IrCp(CO)2 adsorbed on Ir(111) precovered with 1.9 (Cp) per nm², 1.61 nm² cell by r2SCAN+rVV10//rev-vdW-DF2 (remark: the same calculation in rev-vdW-DF2 missed its lab check on clean surfaces; an adsorbate's ring lies on the surface, and has nearly left its metal; the layer has a lower arrangement that the search missed) → adsorption energy E_ads (negative = bound) -3.61 eV, change in adsorption energy relative to the clean surface (positive = weaker binding) 0.47 eV
amorphous In-Ga-Zn oxide (In:Ga:Zn = 3:1:2), O atom (neighbours Ga at 1.95 Å (which has 4 O), In at 2.15 Å (5 O), In at 2.17 Å (6 O), Zn at 2.28 Å (4 O); 2.02 Å from the defect) at an O vacancy holding one H (charge -1; as H on metal; the missing O was bonded to 1 In and 2 Zn; nearest metals Zn at 1.8 Å, Zn at 2.0 Å, In at 2.1 Å, In at 3.3 Å and Ga at 3.4 Å) by r2SCAN (remark: not checked against measurements; a learned potential made the glass; it may ionize in a larger cell; metals trap two of the electrons, and in HSE06 such forms are almost never as stable as charge +1; without the cell's charged background, about 0.2 eV higher per unit of positive charge; with the core hole its sign may differ) → initial-state O 1s core-level binding energy shift relative to the O average in the defect-free film -0.01 eV, ΔEB(O 1s, initial state) with respect to the same site in the defect-free cell -0.81 eV
AlN(0001) terminated by OH on 75 % and H2O on 25 % of the top-layer Al atoms, recoil ejection of Al(OH2) from the surface, kick along the outward normal to the group Al(OH2) as a whole, which has 3 Al-N bonds to the surface and whose Al lies 2.36 Å below the highest atom, 1.00 nm² cell at 0 K by r2SCAN+rVV10 on r2SCAN geometries (remark: not checked against measurements) → energy to remove a neutral Al(OH2) fragment to infinity without any relaxation 15.34 eV
MoF6 on the bare In2O3(111) surface, bixbyite structure, coverage 0.56 per nm², intact by HSE06-D3//r2SCAN+rVV10 (remark: not checked against measurements; partly dissociated, with a bond stretched by over 18%; at best metastable, as a reacted form is lower in r2SCAN+rVV10; a bond of the surface opens) → adsorption energy (negative if bound) -2.10 eV
interstitial-type O defect near the boundary of non-crystalline SiO2 on non-crystalline InGaZnO4, 5.7 Å into the amorphous InGaZnO4 from interface 1, bonded to 1 In + 1 O + 1 Zn at charge +2, bonded to 2 Ga + 1 In + 1 Zn at charge -2, Fermi level at the VBM of amorphous InGaZnO4, against O2 molecules by HISS (remark: one site in one model; the defect moves or rebonds away from this site; not checked against measurements) → ΔHf (q = 0) 1.27 eV, ΔHf (q = -1) 4.34 eV
nickel monosilicide (space group Pnma), Pt-C complex (substitutional Pt and off-center substitutional C on two Ni sites), MnP type structure, 96-site supercell by r2SCAN (remark: not checked against measurements; may include binding to the vacancy beside C; the interaction reaches far, so further shells and periodic images may matter) → binding energy of the lowest-energy configuration found (positive = attractive) 0.303 eV
iridium oxide (space group P4_2/mnm), Ag dissolved, rich limits set by the pure elements or spontaneous vacancies, ignoring other compounds by RPBE on r2SCAN geometries (remark: not checked against measurements; this route is in doubt) → equilibrium interstitial diffusion activation energy Q in the Ir-rich limit, measured from its lowest-energy site 3.35 eV, equilibrium interstitial diffusion activation energy Q in the O-rich limit, measured from its lowest-energy site 5.18 eV
alpha-aluminum oxide, Hf-La pair (Hf_Al–La_Al), in its lowest form at each charge by r2SCAN (remark: not checked against measurements) → donor level (1+/0) above Ev 5.76 eV, ∂(ε(+1/0) − E_VBM)/∂P 10 meV/GPa, d[EC − ε(+1/0)]/dP 39 meV/GPa
single Si atom adsorbed on monolayer hexagonal BN by r2SCAN+rVV10 → minimum adatom–N distance in the ground-state adsorption geometry 2.17 Å, had at the global-minimum site (zero at the clean surface's outermost atom) 2.41 Å, q_Bader at the most stable adsorption site 0.11 e, abs(μ_spin) on the adatom (Hirshfeld, lowest site) 1.48 μB
cleavage of SiH4* into SiH3* + H* on a tetragonal MoSi2(112) slab terminated by Si and pre-covered by 4.0 PF3 per nm², 1.24 nm² cell by harmonic transition-state theory on RPBE//rev-vdW-DF2 (remark: the surface itself rearranges; the layer rearranges into a lower form than its reference; an adsorbed state may be short-lived; the layer has a lower arrangement that the search missed; counts from the reactant's rearranged layer; the top may be too high, as its layer is in a higher form than the reactant's; the search may have missed a lower arrangement of the layer) → log10(kf/s⁻¹) at 200 °C 1.2, log10(kf/s⁻¹) at 300 °C 3.0, log10(kf/s⁻¹) at 400 °C 4.3
gas-phase reaction CH2CCHNH2 → CH2CCH + NH2 by rev-vdW-DF2//PBE0-D3(BJ) (remark: not checked against measurements) → reaction enthalpy at 298 K 334.4 kJ/mol
InGaZnO4 (amorphous, surface OH: 6.9 nm⁻²), band of the bend of OH bonded to Al and Zn (mixed with the bend of OH bonded to two Zn; the higher in wavenumber of 2 such; one mode per cell) at the reacting site after the step O-AlCl2* + H2O → O-AlCl(OH)* + HCl (earlier: AlCl3 monomer binds at O-H and loses Cl as HCl), 1.2 nm² cell by PBEsol (remark: not checked against measurements; one small patch, and a learned potential made the glass; the product may have lower forms; rough, from few k-points) → total in-plane IR intensity per cell (both components added) 380 km/mol
gaseous Ir(C5Me5), name: (pentamethylcyclopentadienyl)iridium by binary-encounter-Bethe (BEB) theory on G0W0 levels//ωB97X-D3(BJ) (remark: not checked against measurements; a ground state's spin is unsure) → electron-impact ionisation rate coefficient for Maxwellian electrons at kT = 2 eV 3.8e-15 m³/s, electron-impact ionisation rate coefficient for Maxwellian electrons at kT = 3 eV 1.7e-14 m³/s, electron-impact ionisation rate coefficient for Maxwellian electrons at kT = 5 eV 7.6e-14 m³/s, electron-impact ionisation rate coefficient for Maxwellian electrons at kT = 10 eV 3.1e-13 m³/s
dissociation of adsorbed SiH(CH3)3 into adsorbed Si(CH3)3 and H on Br-precovered Mo(110) (5.3 Br atoms per nm²), 1.12 nm² cell by r2SCAN+rVV10//rev-vdW-DF2 (remark: the same calculation in rev-vdW-DF2 missed its lab check on clean surfaces' barriers; the layer rearranges into a higher form than its reference, and a lower one may exist) → activation energy from the adsorbed reactant 0.08 eV
a-InGaO (In:Ga = 1:5), Ga atom (with a share of the trapped electrons; neighbours O at 1.89, 1.94 and 1.95 Å; nearest metal In at 2.62 Å; 2.57 Å from the defect) at interstitial H (charge -1; as a hydroxyl; nearest metals In at 2.5 Å, Ga at 2.6 Å, Ga at 2.6 Å, In at 3.0 Å and Ga at 3.2 Å) by r2SCAN (remark: not checked against measurements; a learned potential made the glass; metals trap two of the electrons, and in HSE06 such forms are almost never as stable as charge +1; without the cell's charged background, about 0.2 eV higher per unit of positive charge; with the core hole its sign may differ) → initial-state Ga 1s core-level binding energy shift relative to the Ga average in the defect-free film 0.17 eV, ΔEB(Ga 1s, initial state) with respect to the same site in the defect-free cell -0.08 eV
clean (111) surface of Cu2O, C atom (in C5HF6O2; bonded to O and 2 C; one of 2 alike) of reacted hexafluoroacetylacetone (enol) (split into C5HF6O2 (on Cu) and H (on O)), coverage 0.81 per nm² by PBEsol ΔSCF on r2SCAN+rVV10 geometries (remark: its lab check passed, but had no case like this; another termination may be more stable; the surface is metastable, as it has a lower form; includes a rearrangement of the slab; other products may be lower; less sure, as electrons probably drifted into a level that the hole pulls down) → C 1s binding energy (referenced to the vacuum level of the adsorbate-free surface, calibrated to one measured line) 291.34 eV